{"compound": "Ta4GaAlB2", "space_group": "P-6m2, No. 187", "method": "r²SCAN", "colour CIELAB (L*)": 73, "colour CIELAB (a*)": 0.00, "colour CIELAB (b*)": 4, "colour CIELAB (C*)": 4}
{"compound": "HgNiF6", "space_group": "R-3", "method": "r2SCAN+U", "distance to the next valence band [eV]": 0.00}
{"compound": "Na4Si2S5", "space_group": "P-1, No. 2", "method": "r²SCAN", "calculated least direct gap [eV]": 3.70}
{"compound": "MnFe2Ge2", "space_group": "Pmma", "method": "r²SCAN", "shear modulus [GPa]": 70.5, "Young's modulus [GPa]": 175, "Poisson ratio": 0.24, "density [g/cm³]": 7.36, "hydrostatic bulk modulus [GPa]": 111, "universal anisotropy index": 0.11}
{"compound": "FrNa2SbS4", "space_group": "I-42m", "method": "r2SCAN+rVV10 shifted to the HSE06 gap", "refractive index at 589 nm (across c)": 2.08, "refractive index at 589 nm (along c)": 2.06}
{"compound": "C7H12O4", "space_group": "P-1", "method": "r2SCAN + spin-orbit coupling", "valence spin splitting [meV]": 0.00, "valence spin splitting coefficient α [eV Å]": 0.00, "conduction spin splitting [meV]": 0.00, "conduction spin splitting coefficient α [eV Å]": 0.00}
{"compound": "Zn2Mn(PO4)2", "space_group": "P-1, No. 2", "method": "r2SCAN+U", "site moments (Mn) [μB]": 4.16}
{"compound": "Cu6TiNbTe8", "space_group": "P-4m2, No. 115", "method": "r2SCAN+rVV10", "electrons per atom (filled shells, Cu 3d)": 9.7, "band centre from the Fermi level (filled shells, Cu 3d) [eV]": -2.43, "electrons per atom (filled shells, Ti 3d)": 2.9, "band centre from the Fermi level (filled shells, Ti 3d) [eV]": -1.56, "electrons per atom (filled shells, Nb 4d)": 4.4, "band centre from the Fermi level (filled shells, Nb 4d) [eV]": -2.42}
{"compound": "La3Rh3Sn", "space_group": "Cmcm, No. 63", "method": "r²SCAN", "colour CIELAB (L*)": 75, "colour CIELAB (a*)": 1, "colour CIELAB (b*)": 0.00, "colour CIELAB (C*)": 1}
{"compound": "CsSr2UO5", "space_group": "Immm, No. 71", "method": "r2SCAN+U shifted to the HSE06 gap", "onset of direct absorption at 1 per μm [eV]": 5.21, "calculated onset above band gap [eV]": 1.47, "onset of direct absorption at 10 per μm [eV]": 5.57, "direct absorption at 589 nm [per μm]": 0.00, "efficiency of an ideal solar cell 0.5 μm thick by direct absorption [%]": 0.0}
{"compound": "K2YNb5O15", "space_group": "Cmmm, No. 65", "method": "r2SCAN shifted to the HSE06 gap", "onset of direct absorption at 1 per μm [eV]": 3.90, "calculated onset above band gap [eV]": 0.81, "onset of direct absorption at 10 per μm [eV]": 4.10, "direct absorption at 589 nm [per μm]": 0.00, "efficiency of an ideal solar cell 0.5 μm thick by direct absorption [%]": 0.1}
{"compound": "C2H2CdIN3S", "space_group": "Pbcn", "method": "r2SCAN+rVV10", "electron mass within layers [m_e]": 3.9, "electron density of states mass [m_e]": 6.3, "effective density of conduction states at 300 K [per cm³]": 4e+20, "distance to the next conduction band [eV]": 0.00, "hole mass [m_e]": 11, "hole mass within layers [m_e]": 28}
{"compound": "Hf2TiNiIr2Al3", "space_group": "Amm2", "method": "r²SCAN", "reflectance (450 nm) [%]": 50, "reflectance (550 nm) [%]": 52, "reflectance (633 nm) [%]": 56, "reflectance (650 nm) [%]": 57}
{"compound": "Ho2O3", "space_group": "Ia-3", "method": "r²SCAN", "mean electron effective mass [m_e]": 0.50}
{"compound": "Mg3MoPt12", "space_group": "P4/mmm, No. 123", "method": "r²SCAN", "nearest neighbours (Mg–Pt) [Å]": 2.75, "nearest neighbours (Mo–Pt) [Å]": 2.75, "nearest neighbours (Pt–Pt) [Å]": 2.75}
{"compound": "C10H12O3", "space_group": "P-1, No. 2", "method": "r2SCAN+rVV10 shifted to the HSE06 gap", "onset of direct absorption at 1 per μm [eV]": 4.73, "calculated onset above band gap [eV]": 0.12, "onset of direct absorption at 10 per μm [eV]": 5.13, "direct absorption at 589 nm [per μm]": 0.00, "efficiency of an ideal solar cell 0.5 μm thick by direct absorption [%]": 0.0}